Calculated properties

| Formula | Symmetry | System | Theory | Result |
|---|---|---|---|---|
| HfSi₃C₂Ge₂ | #8 | - | LDA | theoretical band gap 0.00 eV |
| ordered WGe₀.₂₅Si₁.₇₅ | #38 | at 2 GPa | SCAN | density of states within about 0.4 eV of the Fermi level 0.099 states/eV per atom |